{"compound": "NaHg2F5", "space_group": "Cmcm", "method": "HSE06", "calculated energy band gap [eV]": 3.2}
{"compound": "ordered Zr0.5Ti0.5NiSn", "space_group": "Pm", "method": "HSE06", "calculated energy band gap [eV]": 0.6}
{"compound": "KLu2F7", "space_group": "Cmmm", "method": "HSE06", "calculated energy band gap [eV]": 8.6}
{"compound": "AuIrTe2", "space_group": "R-3m", "method": "r²SCAN+rVV10", "calculated energy band gap [eV]": 0.3}
{"compound": "Mg4P6N12Te", "space_group": "I-43m", "method": "HSE06", "calculated energy band gap [eV]": 6.1}
{"compound": "TaAu5", "space_group": "P4/mmm", "method": "r2SCAN", "calculated energy band gap [eV]": 0.0}
{"compound": "InSe3", "space_group": "P1", "method": "r²SCAN+rVV10", "calculated energy band gap [eV]": 0.5}
{"compound": "PaHI2", "space_group": "R3m", "method": "HSE06", "calculated energy band gap [eV]": 0.3}
{"compound": "Ca2GaGeAs", "space_group": "P21/m", "method": "HSE06", "calculated energy band gap [eV]": 0.2}
{"compound": "ZnBeF4", "space_group": "I-4", "method": "r2SCAN", "calculated energy band gap [eV]": 6.4}
{"compound": "CaNiGe2O6", "space_group": "P21/c", "method": "HSE06", "calculated energy band gap [eV]": 4.2}
{"compound": "Ca2LaCBi", "space_group": "P4/mmm", "method": "HSE06", "calculated energy band gap [eV]": 0.0}